When AlZnPt$_{2}$Ni$_{2}$Ti$_{2}$ (space group P$\bar{4}$m2, No. 115) is calculated with DFT (r2SCAN), the N(E$_{F}$) with SOC is 0.70 per eV per atom and the cohesive energy E$_{c}$ including the spin-orbit interaction is 4.96 eV atom⁻¹.
We ran DFT (r2SCAN) on Pd15Zn4Sb (space group P4/mmm) and found that its N(E$_{F}$) with SOC is 0.86 per eV per atom.